Computed values

crystal  space group  system  method  remark  result
titanium molybdenum carbide Ti4MoC5  R-3m  -  r2SCAN+SOC  -  density of electronic states g(E) within roughly 0.4 eV on either side of the Fermi level 0.244 states/eV per atom
Ru2IrCuAl4  P4/mmm  neutral Ir vacancy, 32-atom cell, from the pure elements  vdW-DF3-opt1  doubtful: it includes the strain energy of another functional's geometry  formation energy 2.01 eV
Zr4PdAu intermetallic  P4/mmm  neutral missing Pd atom, periodic cell with 24 atoms  GGA-PBEsol  -  density of electronic states g(E) within roughly 0.4 eV on either side of the Fermi level 0.727 states/eV per atom
InSbTe2  -  2D sheet  WC  doubtful  density of electronic states g(E) within roughly 0.4 eV on either side of the Fermi level 0.305 states/eV per atom